Calculated properties

r2SCAN+rVV10 gives a surface O atom (bonded to 2 Ta; 1.9 Å below the adsorbate-free surface's top heavy atom) beside the adsorbed product of the step O-H* + TaCl5 → O-TaCl4* + HCl on a-Ta2O5 functionalized with OH at 4.7 groups/nm² (areal coverage of 0.79 per square nanometer) (remark: one small patch, and a learned potential made the glass; the surface is metastable, as it has a lower form; the product may have lower forms) a shortest bond length O-Ta of 1.88 Å and a longest bond length O-Ta of 1.97 Å. r2SCAN ΔSCF on r2SCAN+rVV10 geometries gives an O atom (in a molecule with no bond to the surface; bonded to H and C; donating an H bond to O) of intact adsorbed tBuCOOH on hydroxylated α-Al2O3(0001) (15.3 bridging OH/nm²) (areal coverage of 0.73 per square nanometer) a core-level O 1s binding energy (from the vacuum level of the adsorbate-free surface, calibrated to one measured line) of 537.37 eV, a core-level O 1s binding-energy shift (relative to the substrate's own line) of 3.13 eV, an initial-state part of the O 1s shift (relative to the substrate's own line) of 2.47 eV and a final-state (screening) part of the O 1s shift (relative to the substrate's own line) of 0.66 eV. PBEsol ΔSCF on r2SCAN+rVV10 geometries predicts that a C atom (bonded to O and 2 C; one of 2 alike) of intact adsorbed acetylacetone (enol) on clean anatase-TiO2(101) slab (areal coverage of 0.86 per square nanometer) (remark: not checked against measurements; less sure, as electrons probably drifted into a level that the hole pulls down) has a core-level C 1s binding-energy shift (relative to C bonded to O and 2 C in gaseous Hacac, C-O 1.25 Å, C-C 1.43 to 1.50 Å) of 0.18 eV. HSE06 predicts that Fe incorporated on the Ga sublattice next to Mg incorporated on the Ga sublattice in β-gallium(III) oxide (C2/m) (charge -1, spin 5/2, on the Ga site with 6 O at a mean 2.00 Å and the Ga site with 6 O at a mean 2.00 Å, about C1 symmetry, nucleus: O with 3 Ga at 1.85 to 2.09 Å and 1 Fe at 2.07 Å, 2.07 Å from the atom with the most spin) has a principal ¹⁷O hyperfine value (smallest in size) of -6.86 MHz, a principal ¹⁷O hyperfine value (middle in size) of -7.07 MHz, a principal ¹⁷O hyperfine value (largest in size) of -15.7 MHz and a core-polarization part of the isotropic ¹⁷O hyperfine coupling of 2.15 MHz. r2SCAN+rVV10//rev-vdW-DF2 gives the reaction SiI2N(CH3)2* → N(CH3)2* + SiI2* on Si/Ti-terminated C54-TiSi2(131) (axes a < b < c) (remark: the same calculation in rev-vdW-DF2 missed its lab check; an adsorbate has partly split; further bonds break past the saddle) an activation barrier from the adsorbed reactant of 0.81 eV. LAK on r2SCAN geometries gives an H atom (neighbours Zn at 1.77 Å (which has 3 O), Zn at 1.79 Å (3 O), Zn at 1.89 Å (3 O); nearest O at 2.66 and 2.83 Å) at an O vacancy holding one H (charge +1; as H on metal; the missing O was bonded to 4 Zn; nearest metals Zn at 1.9 Å, Zn at 1.9 Å, Zn at 2.1 Å, Zn at 2.6 Å and Zn at 3.2 Å) in amorphous In-Zn oxide (In:Zn = 1:5) (remark: such values missed their lab check, which had only other elements; a learned potential made the glass; the sign means little, as η is near 1) a quadrupole coupling C_Q of ²H of -0.034 MHz and a field-gradient asymmetry η of 0.97. HSE06 ΔSCF on r2SCAN+rVV10 geometries predicts that a C atom (bonded to N and 3 C; one of 2 alike) of intact adsorbed SiH2(NHtBu)2 on bare (-111) surface of monoclinic HfO2 (areal coverage of 0.76 per square nanometer) (remark: not checked against measurements; at best metastable, as a reacted form is lower) has a core-level C 1s binding-energy shift (relative to C bonded to N and 3 C in gaseous SiH2(NHtBu)2) of -0.18 eV. B2GP-PLYP-D3(BJ)//ωB97X-D3(BJ) gives the gas-phase dissociative ionization e⁻ + PtMe2(PMe3) → PtMe(PMe3) + CH3⁺ + 2 e⁻ (remark: not checked against measurements) a thermochemical threshold energy at 0 K of 12.35 eV.